First-principles data

PBEsol gives CsVSSe2 (#2) a net magnetization of 0.10 μB/atom.
PBEsol gives LiRbK2OI2 (I4mm) (remark: without LO-TO splitting) a maximum zone-center phonon frequency (no LO-TO splitting) of 656 1/cm.
r2SCAN gives Cd3Zn2Se2Te3 (#44) (+1% biaxial strain in the (010) plane) a strain-induced change in total energy of 1.515 meV per atom and a mean biaxial stress (tension positive) of 0.808 GPa.
HSE06 predicts that InGa2AsBi2 (#119) (on the lattice of InGa2AsSb2) has a calculated band-gap energy of 0.00 eV.
Measurements on In2S3 (β, I41/amd) find a smallest direct gap of 2.03 eV (300 K, optical). r2SCAN gives In2S3 (#12) a calculated Eg (direct) of 1.394 eV.
LDA gives AlInSe2 (Cm) a calculated band-gap energy of 0.00 eV.
mBEEF predicts that HfTiBS (#186) has an enthalpy of formation of -1.16 eV per atom.
HSE06 gives Ba3NiO4 (R-3c) (-1.2% uniaxial strain along [11-20]) a largest single-site spin moment (m_max) of 1.513 μ_B, a strain-induced change in total energy of 0.865 meV per atom and a tension-positive uniaxial stress of -1.278 GPa.